First-principles data

- In3Al2AsSb4 (space group R3m): DFT (PBEsol) cell volume per atom 31.0 A^3/atom
- Li1 Na1 Nb2 O4 (space group P-3m1), superlattice period 1 + 1: QSGW calculated band gap 2.76 eV
- Al5 Co1 Y1 (space group P4/mmm): DFT (r2SCAN) ΔHf -0.47 eV per atom
- Be2 Cd2 Hg1 Te5 (space group R3m): hybrid DFT (HSE06) calculated density 6.000 g/cm^3, average nearest-neighbour interatomic distance 2.605 Å, lattice constant a 4.353 Å, cell length c 54.72 Å, first-shell ⟨d⟩ at the Te site 2.661 Å
- Au1 In1 Zr1 (space group P6_3mc): DFT (r2SCAN) (remark: without LO-TO splitting) top zone-centre optical mode 184 cm-1
- Fe4 Ga1 Zn1 (space group P-1): hybrid DFT (HSE06) calculated band gap 0.00 eV
- CsLi2P (space group R-3m): PBEsol+D3(BJ) stiffness matrix element C13 1.16 GPa, stiffness matrix element C33 51.43 GPa, stiffness matrix element C44 7.86 GPa, Hill-averaged Poisson ratio 0.205
- RbCrS2 (space group R3m), -2% biaxial strain in the (10-10) plane: revTPSS maximum atom-resolved spin moment 2.986 Bohr magnetons
- ordered HgBr1.5I0.5 (space group Cm), 0.5 GPa: BEEF-vdW lowest Γ-point phonon frequency excluding acoustic modes (imaginary reported as negative) 13.92 cm-1
- In1 P1 S1 Se3 (space group P1): r²SCAN-L ΔHf -0.36 eV per atom
- Au1 K3 O2 (space group Ibam): hybrid DFT (HSE06) cell volume per atom 20.9 A^3/atom
- Fe2RuZn3 (space group P4/mmm): hybrid DFT (HSE06) (remark: doubtful: the cell isn't fully relaxed) magnetization M 1.09 μ_B/atom
- Co3 Fe1 Ga6 Ru2 (space group C2/m): PBEsol+DMFT largest local d moment surviving at long times in the paramagnet 0.500 Bohr magnetons, max. instantaneous d moment 1.765 Bohr magnetons, effective mass enhancement 1.473
- Co5 Pd1 (space group P-3m1): DFT (r2SCAN) (remark: without LO-TO splitting) top zone-centre optical mode 276 cm-1
- Al1 La1 Mg1 Mn2 (space group I-4m2): optB88-vdW cell volume per atom 19.3 A^3/atom
- Al2In2PAs3 (space group C2/m): DFT (PBEsol) cell volume per atom 19.7 A^3/atom
- zinc metavanadate (space group C2), [010]–[001] shear strain: +5.4%: BLYP elastic strain energy 4.050 meV/atom, tangential stress 1.663 GPa
- Ca1 Hf1 Pt2 Ti1 (space group I-4m2): DFT (PBEsol) lowest Γ-point phonon frequency excluding acoustic modes (imaginary reported as negative) 98.38 cm-1, phonon-limited basal-plane resistivity at room temperature 25.41 uOhm cm, phonon-limited resistivity along the c axis at room temperature 23.18 uOhm cm, electron-phonon coupling strength λ 0.202, electron mean free path at room temperature 11.04 nm
- F6 Li1 Rb1 Zn1 (space group P312): HSE03 lowest Γ-point phonon frequency excluding acoustic modes (imaginary reported as negative) -273.4 cm-1
- Ga1 Ge1 Ir1 (space group F-43m): SCAN cell volume per atom 16.6 A^3/atom
- Nb5 Pd1 (space group Cmmm): DFT (r2SCAN) lowest Γ-point phonon frequency excluding acoustic modes (imaginary reported as negative) 107.1 cm-1
- Ag1 I6 Na1 Sn2 (space group R3): DFT (PBEsol) ΔHf -0.75 eV per atom
- Ni2 Sn1 Ta2 (space group Cmmm), using the Zr2Ni2Sn cell parameters: DFT (r2SCAN) lowest Γ-point phonon frequency excluding acoustic modes (imaginary reported as negative) 48.78 cm-1
- Mg2SnGeO6 (space group R3): DFT (r2SCAN) ΔHf -2.31 eV per atom
- Be1 S1 Se1 Te1 Zn2 (space group Cm): hybrid DFT (HSE06) calculated smallest valence-to-conduction band gap at the same k-point 2.393 eV
- Nb1 Pt2 (space group Fd-3m): SCAN ΔHf -0.50 eV per atom
- barium metaniobate (space group C2/m): DFT (LDA) ΔHf -3.08 eV per atom
- Sr3OSe2 (space group P-3m1): DFT (PBEsol) cell volume per atom 24.8 A^3/atom
- Ca2 Mn1 O3 (space group Immm): r²SCAN+rVV10 density of states within about 0.2 eV of the Fermi energy 0.121 states/eV per atom, spin polarisation in the vicinity of the Fermi level 4.65 %, maximum atom-resolved spin moment 3.061 Bohr magnetons
- As2 Ga4 N1 Sb1 (space group I-42m): TASK calculated band gap 0.93 eV
- Cd1 Na2 S1 Te1 (space group P3m1), [1-100]–[0001] shear strain: +1.12%: hybrid DFT (HSE06) lowest Γ-point phonon frequency excluding acoustic modes (imaginary reported as negative) 73.21 cm-1
- Ti2TaAl (space group Fm-3m): DFT (PBEsol) incompressibility 144 GPa